Computed values

r2SCAN+rVV10 gives SrCmI4 [No. 15] an average net Bader charge per Sr atom of 1.56 e, a mean net Bader charge per curium atom of 1.33 e and an average net Bader charge per I atom of -0.72 e.
r2SCAN gives ScMgIr [No. 107] a D(EF) with spin-orbit interaction of 0.08 per eV per atom and a spin-orbit-corrected cohesive energy E_coh of 4.65 eV atom⁻¹.